Computed values

r2SCAN on r2SCAN+rVV10 geometries predicts that a Ru atom (bonded to 8 C, and to Cu of the surface) of intact adsorbed RuCpEt(CO)2 on adsorbate-free Cu(111) (1.14 nm⁻² coverage) has a ground-state q$_{Bader}$(Ru) of 0.65 e, a Bader atomic charge q(Ru) in the core-hole final state, hole charge counted of 0.30 e and a ΔN$_{Bader}$ of the adsorbate (core-hole state minus ground state, overestimates charge transfer) of 1.00. r²SCAN gives $\mathrm{Ru_{i}}$ in hexagonal GaN (charge 0, atom: Ru with 3 N at 1.82 to 2.25 Å and 6 Ga at 2.25 to 2.73 Å, part of the defect) (remark: the ground state's spin is unsure) a Ru Bader charge q (ground state) of 0.01 e.